crystal; system; method; remark; ¹⁷O NMR quadrupolar coupling parameter C_Q [MHz]; EFG asymmetry parameter η
a-In–Ga–Zn–O with cation ratio In:Ga:Zn = 2:1:1; "O atom (of a hydroxyl; neighbours Ga at 1.94 Å (which has 4 O), Zn at 2.19 Å (5 O), Zn at 2.31 Å (4 O); H at 0.973 Å; 0.97 Å from the defect) at interstitial H (charge +1; as a hydroxyl; nearest metals Zn at 2.4 Å, Ga at 2.5 Å, In at 2.7 Å, Zn at 2.8 Å and Ga at 3.1 Å)"; LAK on r2SCAN geometries; "such values missed their lab check; a learned potential made the glass"; -6.20; 0.71